[GGA-PBEsol] Mg2SiO4 (P-3m1), copper dopant on a magnesium site (CuMg) (site 2 of 2), site fraction 1/12: net spin moment of the cell = 1 μB, largest spin moment on one atom = 0.605 μB
[MACE-MPA-0 (machine-learned potential)] Ba2Hf3O8 (C2/m), phosphorus dopant on an oxygen site (PO) (site 1 of 3), site fraction 1/16: substitution energy = 5.8 eV
[r²SCAN] Fe6Al2B (P-62m), neutral iron vacancy (VFe) (13-fold site), 27-site supercell: density of states within about 0.4 eV of the Fermi level = 0.490 states/eV per atom, spin polarisation near the Fermi level = -47.65 %, net spin moment of the cell = 40.88 μB, largest spin moment on one atom = 2.701 μB
[SevenNet-l3i5 (machine-learned potential)] AuCuIn (I4mm), (1 1 0) surface plane, 9.6-Å-thick slab: surface energy = 0.5 J/m2
[r²SCAN] Pb6SnS7 (Immm), neutral interstitial copper atom (Cu_i), 28-site supercell: largest shift of a host atom = 0.731 Å
[HSEsol] BaIrAlO6 (P312), (11-20) surface plane, 7.6-Å-thick slab: electron affinity = 5.8 eV
[r²SCAN] TiCoCu2 (P4/mmm): density = 8.034 g/cm³, mean distance to the nearest neighbour = 2.457 Å, mean distance from Cu to its 12 nearest neighbours = 2.586 Å, mean distance from Co to its 12 nearest neighbours = 2.586 Å
[TASK] PbAt2 (R-3m), atomically thin sheet, 1-layer-thick film: mean electron effective mass = 0.26 m_e
[LDA] TaWMo2Se8 (P-6m2), bismuth dopant on a molybdenum site (BiMo), site fraction 1/6: density of states within about 0.4 eV of the Fermi level = 0.308 states/eV per atom
[HSE06] ZrTiNb2N4 (P3m1), (11-20) surface plane, 7.5-Å-thick slab: density of states within about 0.2 eV of the Fermi level = 0.288 states/eV per atom
[r²SCAN] TlCrOsO6 (P312), (11-20) surface plane, 5.1-Å-thick slab: ionization energy = 6.5 eV
[MS0] HfZrMoO6 (Cm): reflectance at 589 nm = 17.12 %, refractive index at 589 nm = 2.408, extinction coefficient at 589 nm = 0.087, refractive index at 193 nm = 2.470, extinction coefficient at 193 nm = 0.907